Within r²SCAN+rVV10, Cs2InSb2 (space group Cmcm, No. 63) is found to have a magnetic moment of 0.0 μB/atom. Hf4C3N (space group R-3m) (spin-orbit: if heavy) was studied in the bands' velocities (r²SCAN, with PBEsol's spin-orbit correction), where its plasma energy in r2SCAN, with any correction for spin-orbit coupling equals 4.67 eV.